DFT results

1. clean 2×1-reconstructed Si(001) surface, band of the Si-H stretch of SiH bonded to two Si and Sn (one mode per cell) at the reacting site after the step SiH4(g) → SiH3* + H* (at the two atoms of one dimer (bare Si and bare Sn)), 2.4 nm² supercell: PBEsol (remark: not checked against measurements; the product may have lower forms) surface-normal component of the infrared intensity per cell 6.7 km/mol
2. β-Si3N4(0001) functionalized with NH2 at 6.0/nm² and NH at 6.0/nm², band of the Si-N stretch of NH2 bonded to Si (mixed with the motion of the slab's own bonds; 2 modes per cell) at the reacting site before the step N-H* + Hf(MeCp)2Me(OMe) → N-Hf(MeCp)2(OMe)* + CH4, 1.5 nm² supercell: r2SCAN+rVV10 (remark: not checked against measurements) surface-normal component of the infrared intensity per cell 45 km/mol
3. amorphous SiO2 slab bearing 4.1 OH per square nanometer of surface, band of the rock of SiH3 bonded to O (2 modes per cell) at the reacting site before the step O-H* + O-SiH3* → (O)2SiH2* + H2 (earlier: SiH3(NiPr2) binds at O-H and loses NiPr2 as HNiPr2), 1.5 nm² supercell: rev-vdW-DF2 (remark: not checked against measurements; one small patch, and a learned potential made the glass; less sure, as it couples to atoms that were held) surface-normal component of the infrared intensity per cell 38 km/mol